Calculated properties

w-aluminum nitride, Ge_{Al}-Ge_{Al} pair, charge +1, spin 1/2, about Cs symmetry, nucleus: Al with 4 N at 1.88 to 1.90 Å, 6.23 Å from the atom with the most spin, mean of 2 alike by DD-PBE0 on HSE06 geometries (remark: this charge is never the stable one; rough, as it's sensitive to the k-mesh; the isotropic part lacks core polarization) → isotropic ²⁷Al HFCC 13.1 MHz, ²⁷Al dipolar hyperfine coupling b (A_∥ = a_iso + 2b) 0.25 MHz
α-Al2O3 (R-3c), Rh on Al's site, charge -1, spin 1/2, about C1 symmetry, nucleus: Al with 6 O at 1.82 to 2.03 Å, 2.76 Å from the atom with the most spin by DD-PBE0 on HSE06 geometries (remark: the isotropic part lacks core polarization) → isotropic ²⁷Al HFCC -4.65 MHz, ²⁷Al dipolar hyperfine coupling b (A_∥ = a_iso + 2b) 0.73 MHz